Computed values

When Rb2Ag(BF4)F2 (P1) is calculated with DFT-r2SCAN, the nearest neighbours (B–F) is 1.40 Å, the nearest neighbours (Ag–F) is 2.11 Å and the nearest neighbours (Rb–F) is 2.76 Å.